When Pb6S5 (C2/m) (-1% biaxial strain in the (001) plane) is calculated with PBEsol, the mean atomic volume is 26.5 A^3/atom.
When Ta2PtPd (Amm2) (on the lattice of Zr2PtPd) is calculated with HISS, the electronic density of states near the Fermi level (within about 0.2 eV) is 0.757 states/eV per atom and the average Fermi velocity is 3.095 10⁵ m/s.